DFT results

Si, C at an interstitial site complexed with F at an interstitial site, charge -1, Cs symmetry, local vibrational mode: the 2nd highest of 3 found about its light atoms | DFT-r2SCAN (remark: further local modes may be missing) | mode frequency (harmonic) 924 cm^-1 | harmonic frequency calculated in the 64-atom host supercell with one k-point 928 cm^-1 | harmonic wavenumber ν̃ with the defect's carbon-12 atom replaced by carbon-13 896 cm^-1 | harmonic wavenumber for ²⁸Si → ³⁰Si substitution at a site 1.66 Å from the F atom of the defect 918 cm^-1